Simulation summary

[r²SCAN+rVV10] Y8Si3AsTe3 (space group R-3m): interband contribution to ε2 at 3 eV = 8.8, interband contribution to ε2 at 5 eV = 8.7
[r²SCAN+rVV10] AuY4Te2S (space group P2/m): interband contribution to ε2 at 3 eV = 6.0, interband contribution to ε2 at 5 eV = 7.7
[r²SCAN] Sc2CoSn6 (space group Cmmm): interband contribution to ε2 at 0.5 eV = 75, interband contribution to ε2 at 0.75 eV = 43, interband contribution to ε2 at 1 eV = 22, interband contribution to ε2 at 1.25 eV = 25, interband contribution to ε2 at 1.5 eV = 28, interband contribution to ε2 at 2 eV = 26
[r²SCAN] Cu4Mg2Y (space group I4/mmm): interband contribution to ε2 at 3 eV = 11, interband contribution to ε2 at 5 eV = 4.4
[r²SCAN] HfTiNbPt (space group P4mm): interband contribution to ε2 at 0.5 eV = 78, interband contribution to ε2 at 0.75 eV = 62, interband contribution to ε2 at 1 eV = 45, interband contribution to ε2 at 1.25 eV = 34, interband contribution to ε2 at 1.5 eV = 31, interband contribution to ε2 at 2 eV = 24
[r²SCAN+rVV10] BiAuSb (space group P2_13): interband contribution to ε2 at 0.5 eV = 67, interband contribution to ε2 at 0.75 eV = 38, interband contribution to ε2 at 1 eV = 33, interband contribution to ε2 at 1.25 eV = 46, interband contribution to ε2 at 1.5 eV = 42, interband contribution to ε2 at 2 eV = 30
[r²SCAN+rVV10] Sn6AuSe3S2 (space group C2/m): interband contribution to ε2 at 3 eV = 17, interband contribution to ε2 at 5 eV = 5.3
[r²SCAN] Sn4Au3Ba (space group P4/mmm): interband contribution to ε2 at 3 eV = 14, interband contribution to ε2 at 5 eV = 4.7
[r²SCAN] In4NiBa (space group Cmcm): interband contribution to ε2 at 0.5 eV = 76, interband contribution to ε2 at 0.75 eV = 58, interband contribution to ε2 at 1 eV = 46, interband contribution to ε2 at 1.25 eV = 37, interband contribution to ε2 at 1.5 eV = 30, interband contribution to ε2 at 2 eV = 18
[r²SCAN] CoMo2 (space group I4/mcm): interband contribution to ε2 at 3 eV = 29, interband contribution to ε2 at 5 eV = 12
[r²SCAN+U] YCu3Pd4O12 (space group Im-3): interband contribution to ε2 at 3 eV = 10, interband contribution to ε2 at 5 eV = 4.8
[r²SCAN+rVV10] Ba2CaAg3Sb4 (space group P-4m2): interband contribution to ε2 at 0.5 eV = 1.5, interband contribution to ε2 at 0.75 eV = 2.4, interband contribution to ε2 at 1 eV = 2.9, interband contribution to ε2 at 1.25 eV = 3.8, interband contribution to ε2 at 1.5 eV = 5.0, interband contribution to ε2 at 2 eV = 9.9
[r²SCAN] ZnAuAg (space group P6_3/mmc): interband contribution to ε2 at 3 eV = 3.3, interband contribution to ε2 at 5 eV = 3.7
[r²SCAN] ordered PdSn0.5Ge0.5 (space group P2_1/m): interband contribution to ε2 at 3 eV = 14, interband contribution to ε2 at 5 eV = 8.2
[r²SCAN] SnAuCa (space group Pnma): interband contribution to ε2 at 3 eV = 13, interband contribution to ε2 at 5 eV = 5.6
[r²SCAN] InYSi (space group Cmcm): interband contribution to ε2 at 0.5 eV = 85, interband contribution to ε2 at 0.75 eV = 57, interband contribution to ε2 at 1 eV = 34, interband contribution to ε2 at 1.25 eV = 29, interband contribution to ε2 at 1.5 eV = 21, interband contribution to ε2 at 2 eV = 18